1. unsupported 6-cation-layer (010) slab cleaved from ferroelectric o-Hf0.5Zr0.5O2 (Pca21), polar axis c, Hf and Zr in alternate planes, 2×1 cell, bare, doped with 1 Sr for Hf and 1 O vacancy per 53 Å² cell, dopants in the second cation layer: LDA on r²SCAN+rVV10 geometries (remark: the same calculation in r2SCAN+rVV10 missed its lab check; includes a lasting rearrangement of the host with the dopants in the middle; includes a rearrangement of a face with the dopants in the middle) segregation energy from the film's middle (negative if favorable) 0.282 eV per Sr
2. unsupported 6-cation-layer (111) slab cleaved from ferroelectric o-ZrO2 (Pca21), P along c, +P face capped with 1 OH⁻ and −P face with 1 H⁺, 1 Sr substituting Zr plus 1 O vacancy per 46 Å² cell, dopants in the top cation layer of the −P face: r²SCAN+rVV10 (remark: this method missed its lab check; includes a lasting rearrangement of the host; the doped film is only metastable with the dopants in the middle) segregation energy from the film's middle (negative if favorable) -2.467 eV per Sr
3. anatase TiO2 (101) (bulk I41/amd, free-standing slab, 6 cation layers), 2×1 supercell, non-passivated, 1 Sr_Ti and 1 V_O in each 39 Å² cell, dopants placed in the outermost cation layer: one-shot HSE06 on r²SCAN+rVV10 orbitals and geometries (remark: the same calculation in r2SCAN+rVV10 missed its lab check; includes a lasting rearrangement of the host) segregation energy from the film's middle (negative if favorable) -1.411 eV per Sr